Computed values

compound & symmetry & case & method & remark & result \\
\hline
ordered Cd₀.₂Hg₀.₆Zn₀.₂Te & Cm & neutral V_Te defect (site 2 of 5), 30-atom cell, μi = μi(pure element) & r2SCAN+SOC & doubtful: it includes the strain energy of another functional's geometry & energy of formation 1.48 eV \\
Ta4Ru & I4/m & (100) surface, 10.8 Å film & hybrid DFT (HSE06) & doubtful: it includes the strain energy of another functional's geometry & surface energy per unit area 2.99 J m⁻² \\